Simulation summary

formula  symmetry  case  theory  spin-up minus spin-down p occupation in the atom's PAW sphere [electrons]
alpha-quartz SiO2  P3221  Nb on Si's site, charge -1, spin 1, about C2 symmetry, nucleus: O with 2 Si at 1.60 to 1.63 Å, 3.52 Å from the atom with the most spin, mean of 2 alike  HSE06  0.002